HSE06 + spin-orbit coupling run on Zr2Al4C5 [R-3m] finished: intrinsic carrier density at 300 K = 7.1e+20 cm⁻³, intrinsic carrier density at 600 K = 7.6e+20 cm⁻³, intrinsic carrier density at 900 K = 8.4e+20 cm⁻³
DFT (r2SCAN) run on brannerite-type copper metavanadate [C2/m] finished: percent change in lattice parameter a per 1% change in volume = 0.15, Δb/b (%) per 1% ΔV/V = 0.00, percentage change in lattice constant c for a volume change of 1% = 0.48
r2SCAN+rVV10 run on Ge2Sb2S5 [P-3m1] finished: percent change in lattice parameter a per 1% change in volume = 0.11, percentage change in lattice constant c for a volume change of 1% = 0.78
r2SCAN + spin-orbit coupling run on SrGaAs [Pnma] (remark: The undoped crystal's own electrons and holes change the coefficient by 10 μV/K or more up to 10²⁰ per cm³ at 300 K, up to 10²⁰ at 600 K and up to 10²⁰ at 900 K, and the second set's often at heavier doping and lower temperature too. Those values hang on the overlap, and on giving electrons and holes the same relaxation time. r2SCAN can close a real gap. HSE06 gives these bands no gap) finished: intrinsic Seebeck coefficient at 300 K = 37 uV/K, intrinsic Seebeck coefficient at 600 K = 21 uV/K, intrinsic Seebeck coefficient at 900 K = 7 uV/K